First-principles data

Task: estimate the r2SCAN meta-GGA result for a (101)-oriented film of Mg2PdSn2 (with a thickness of about 9 Å, orientation given in the ordered crystal's own axes).
Answer: work function 3.78 eV

Q: What does N12 give for Zr4Co (010) (#72) (6.3 Å slab)?
A: The work function is 3.31 eV.

Q: What does r2SCAN meta-GGA give for the (110) surface of Au4Si (I-42m) (12.0 Å film)?
A: The work function is 4.51 eV.

Q: What does DFT-LDA give for Sc6Se5S (010) (#12) (17.1 Å slab)?
A: The work function is 3.37 eV.